MgZnSi2O6 [C2/c], at 300 K
functional: DFT-r2SCAN
phonon thermal conductivity in the a direction inside one 100 nm grain: 3.6 W/(m·K)
intragrain lattice thermal conductivity along b for a grain size of 100 nm: 3.1 W/(m·K)
κ_L ∥ c (within one 100 nm grain): 7.4 W/(m·K)

ThHTeI [R3m], at 300 K
functional: r²SCAN+rVV10
phonon thermal conductivity in the a direction inside one 100 nm grain: 5.6 W/(m·K)
intragrain lattice thermal conductivity along b for a grain size of 100 nm: 5.6 W/(m·K)
κ_L ∥ c (within one 100 nm grain): 0.64 W/(m·K)

neodymium oxychloride [P4/nmm], at 600 K
functional: DFT-r2SCAN
phonon thermal conductivity in the a direction inside one 100 nm grain: 3.3 W/(m·K)
intragrain lattice thermal conductivity along b for a grain size of 100 nm: 3.3 W/(m·K)
κ_L ∥ c (within one 100 nm grain): 0.89 W/(m·K)

perovskite LuGaO3 [Pnma], at 300 K
functional: DFT-r2SCAN
phonon thermal conductivity in the a direction inside one 100 nm grain: 4.0 W/(m·K)
intragrain lattice thermal conductivity along b for a grain size of 100 nm: 4.2 W/(m·K)
κ_L ∥ c (within one 100 nm grain): 4.2 W/(m·K)